Calculations on CoCl adsorbed on Co/Si-terminated CoSi(100) precovered with 5.1 I per nm² (1.17 nm² cell) with rev-vdW-DF2 (remark: the search may have missed a lower arrangement of the layer) yield a shortest Co–Si bond length between adsorbate and surface of 2.22 Å, a shortest Co_ads–Co_surf distance of 2.61 Å, a shortest Cl–Co bond length between adsorbate and surface of 2.22 Å and a cobalt–chlorine bond length in the adsorbate of 2.33 Å. With rev-vdW-DF2, we obtain for Co(CH3C(O)CC(CH3)O)(acac) adsorbed on Co/Si-terminated CoSi2(110) (acac: acetylacetonate) a shortest Co–Si bond length between adsorbate and surface of 2.16 Å, a shortest Co_ads–Co_surf distance of 2.37 Å, a shortest C–Co bond length between adsorbate and surface of 2.00 Å, a shortest C–Si bond length between adsorbate and surface of 1.92 Å, a shortest O–Si bond length between adsorbate and surface of 1.69 Å and a longest cobalt-carbon bond length in the adsorbate of 2.29 Å.